Simulation summary

Q: What does r²SCAN+rVV10 give for Ba₅Hf₅Ge₂S₁₉ in No. 4?
A: The ε(0) is 33.7.

Task: estimate the r2SCAN result for RbLuF₄ in No. 63.
Answer: ε(0) 6.6

Task: estimate the r2SCAN result for NaOH·H2O in Pna21.
Answer: ε(0) 9.8

Task: estimate the r²SCAN+rVV10 result for As₂Te₂IBr in No. 156.
Answer: ε(0) 44.9